{"compound": "ligand-exchange pathway from RhF6 + SiH(CH3)3 to RhHF5 + SiF(CH3)3 in the gas phase", "method": "ωB97X-D3(BJ)", "Rh-F distance (reacting bond in the first reactant) [Å]": 1.81, "Rh-F Mayer bond order (reacting bond in the first reactant)": 0.90, "Hirshfeld charge on the Rh in the first reactant [e]": 1.05, "Si-H distance (reacting bond in the second reactant) [Å]": 1.49, "Si-H Mayer bond order (reacting bond in the second reactant)": 0.94, "Hirshfeld charge on the Si in the second reactant [e]": 0.36}
{"compound": "the transition state of the gas-phase protolysis RhF6 + CH3SH → Rh(CH3S)F5 + HF", "system": "quartet path, step 2 of 2", "method": "ωB97X-D3(BJ)", "Rh-F distance (bond that the reaction breaks) [Å]": 2.65, "Rh-F Mayer bond order (bond that the reaction breaks)": 0.18, "H-S distance (bond that the reaction breaks) [Å]": 3.39, "H-S Mayer bond order (bond that the reaction breaks)": 0.00, "Rh-S distance (bond that the reaction forms) [Å]": 2.59, "Rh-S Mayer bond order (bond that the reaction forms)": 0.44}